DFT results

r2SCAN with HSE06's shift gives non-crystalline 60HfO2·27BaO·7ZrO2·6SiO2 (remark: a learned potential made the glass) a calculated Tauc gap of 5.427 eV and a refractive index at 633 nm of 1.940.

r2SCAN with HSE06's shift gives non-crystalline Ge31Sb18Te34Se17 (remark: a learned potential made the glass; this method failed a lab check: Tauc gap, between like materials) a calculated Tauc gap of 0.403 eV.